Task: estimate the rev-vdW-DF2 result for interstitial F in the subsurface of Si-terminated Mo<sub>3</sub>Si(110) (F coverage 4.4 atoms/nm² (3 per cell), most weakly bound atom at its most stable subsurface site within 2.15 Å of the surface, the rest staying adsorbed) (remark: this method missed its lab check on pure metals).
Answer: energy relative to F on the surface 4.98 eV

Q: What does r2SCAN+rVV10 on rescaled rev-vdW-DF2 geometries give for subsurface interstitial F under the Pd(111) surface (the most weakly bound atom of an adsorbed layer of 10.1 F atoms/nm² (6 per cell), with the others left on the surface, most stable site up to 2.15 Å deep) (remark: the same calculation in rev-vdW-DF2 missed its lab check on pure metals; a host atom moved far off its site; metastable, as a structure with a displaced host atom lies lower; reference state: metastable, as a structure with a displaced host atom lies lower)?
A: The energy relative to F on the surface is 0.32 eV.

Task: estimate the BEEF-vdW on rescaled rev-vdW-DF2 geometries result for subsurface interstitial F under the Si-terminated NiSi2(111) surface (the most weakly bound atom of an adsorbed layer of 9.8 F atoms/nm² (5 per cell), with the others left on the surface, most stable site up to 2.58 Å deep) (remark: the same calculation in rev-vdW-DF2 missed its lab check on pure metals; reference state: metastable, as a structure with another adatom moved lies lower).
Answer: energy relative to F on the surface 2.23 eV

Task: estimate the BEEF-vdW on rescaled rev-vdW-DF2 geometries result for interstitial F in the subsurface of Si-terminated ZrSi<sub>2</sub>(021) (axes c < a < b, the most weakly bound atom of an adsorbed layer of 4.9 F atoms/nm² (3 per cell), with the others left on the surface, most stable site up to 2.58 Å deep) (remark: the same calculation in rev-vdW-DF2 missed its lab check on pure metals; metastable, as a structure with another adatom moved lies lower).
Answer: energy relative to F on the surface 2.91 eV